compound & space group & system & theory & remark & result \\
\hline
chalcopyrite ZnGeSb2 & I-42d & interstitial Na & a hydrogen-like model (on r2SCAN's band mass) & a hydrogen-like estimate & donor depth below E$_c$ 0.00 eV; deepest defect level measured from the nearest band edge 0.00 eV \\
Pr$_3$Re$_2$O$_9$ & P-1 & - & HSE06 & 4f levels left out & computed minimum direct band gap 1.25 eV; computed band gap with SOC 1.15 eV \\
ScGeTe$_4$ & Cmc2$_1$ & - & r2SCAN+rVV10 & - & enthalpy of formation -0.57 eV/atom \\
Cu$_2$SiSe$_2$S & Imm2 & - & r2SCAN+rVV10 & - & elongation of the Wulff shape 1.33; degree of flatness of the equilibrium particle shape 1.288; area fraction of the dominant facet family in the Wulff shape 32 %; Wulff-shape surface energy Σγ_hkl A$_{hkl}$/ΣA_hkl 0.41 J m⁻²; formation energy of a 5 nm nanoparticle -0.309 eV/atom; equilibrium morphology sphericity 0.86 \\
AlAs & - & - & RPA on RPBE's orbitals, for r2SCAN+rVV10's lowest face & - & γ$_{RPA}$ 0.97 J m⁻² \\
NbZnGa$_2$ & P4/mmm & - & r2SCAN+rVV10 & - & volume 15.2 Å³/atom \\
Zn$_3$SeS$_2$ & Cc & - & HSE06 & - & computed band gap 3.05 eV \\
ordered Sn$_{0.75}$Ge$_{0.25}$Te & R3m & - & HSE06 & - & computed minimum direct band gap 0.33 eV \\
MnAs2O6 & P-31m & - & r2SCAN & with a gain too small to trust & spin rotation per unit length along the spiral propagation direction 520 ° per nm; spin-spiral period 7 Å; canting angle from collinear alignment of the spin spiral's closest spins that rotate relative to each other 68 ° \\
Sc$_4$SbTe$_4$ & I4/m & - & r2SCAN+rVV10 & - & incompressibility 52 GPa \\
KMg$_3$Al$_8$ & P3m1 & (0001) surface & RPBE & - & DFT-RPBE adsorption energy E$_{ads}$ of H -0.02 eV \\
Y$_{15}$WO$_{18}$(O$_2$)$_7$ & Cm & - & r2SCAN & - & shear modulus 54 GPa; elastic modulus 145 GPa \\
Y$_2$Ru$_2$Al & Immm & (001) surface & the study of adsorption in HSE06+D4 (starting from r2SCAN's structures) & - & HSE06+D4 adsorption energy of hydrogen -0.78 eV \\
Y$_{12}$In$_{11}$AlS$_{36}$ & Pm & - & HSE06+D3 & - & enthalpy of formation -1.50 eV/atom \\
Zr$_2$In$_2$N & P-3m1 & - & r2SCAN & - & enthalpy of formation -0.90 eV/atom \\
Ni$_2$MnTe$_3$ & P2$_1$/m & - & r2SCAN+rVV10 & - & density 6.98 g/cm3; formation energy ΔE$_{cp}$ relative to the most competing phases 49 meV atom⁻¹; cohesive energy per atom 3.75 eV/atom; electronic density of states at the Fermi level N(E$_F$) 0.62 per eV per atom \\
Ca$_4$Ta$_6$O$_{19}$ & I23 & - & HSE06 & - & computed band gap 4.35 eV \\
AgCu$_7$Sb$_8$F$_{48}$ & Fm-3m & - & r2SCAN & - & density 3.75 g/cm3; formation energy ΔE$_{cp}$ relative to the most competing phases 65 meV atom⁻¹; cohesive energy per atom 3.62 eV/atom \\
V$_3$Co$_{20}$B$_6$ & Fm-3m & - & r2SCAN & - & incompressibility 240 GPa \\
CaMgGa$_3$ & I-4m2 & (112) surface & r2SCAN & - & E$_{surf}$ 0.84 J m⁻² \\
BaZn$_2$O$_3$ & Immm & - & PBEsol & - & volume 13.1 Å³/atom \\
Zr$_6$CN$_2$ & P4$_2$/mnm & - & r2SCAN & - & incompressibility 177 GPa \\
Sm-Fe-Co compound SmFe4Co & P-6m2 & (11-21) slab & r2SCAN & - & E$_{surf}$ 1.94 J m⁻² \\
Ti$_4$SiC$_3$ & P6$_3$/mmc & ISPIN = 1 & r2SCAN & - & incompressibility 206 GPa \\